First-principles data

1. CaSnTe2 in P4/mmm: SCAN calculated bandgap 0.2 eV
2. LuAu2GaS4 in No. 82: HSE (remark: without LO-TO splitting) highest phonon wavenumber at q = 0 (without LO–TO splitting) 348 cm-1
3. ScInO3 in No. 148: r²SCAN directional harmonic mean hole mass ⟨1/mh*⟩⁻¹ 1.813 m_0
4. Mg2ZrO4 in No. 55: GGA-PBEsol electron effective mass m* 1.09 m_0
5. CaY2Cu2Au in I4mm: r²SCAN electronic density of states near the Fermi level (within about 0.4 eV) 0.602 states/eV per atom
6. InAl3PAs3 in No. 25, uniaxial [010] strain of -3%: r²SCAN a 4.053 Å, b 3.929 Å, unit-cell edge length c 11.64 Å, density ρ 4.047 g/cm³, mean nearest-neighbour distance 2.441 Å, d_min(As–first shell) 2.430 Å
7. Ta2CO in P3m1: AM05 volume per atom 13 A^3/atom
8. 6H-silicon carbide, (11-20) plane strained biaxially by +2%: rMGGAC calculated direct band gap 3.672 eV [experiment: unstrained SiC (3C, F-43m): smallest direct gap = 6.0 eV (298 K)]
9. Sn4SSe2Te in No. 99: WC (remark: doubtful: it includes the strain energy of another functional's geometry) ΔHf -0.4 eV atom⁻¹
10. Mg2SbAsO6 in No. 63: DFT-LDA directional harmonic mean hole mass ⟨1/mh*⟩⁻¹ 2.565 m_0
11. barium orthogermanate (Ba2GeO4) in No. 139, uniaxial [001] strain of +2%: HISS calculated direct band gap 5.593 eV, total energy per atom referenced to zero strain 2.221 meV atom⁻¹, uniaxial stress (tension positive) 2.328 GPa
12. KZnHgGaSe4 in No. 82: TASK (remark: doubtful) directional harmonic mean hole mass ⟨1/mh*⟩⁻¹ 0.835 m_0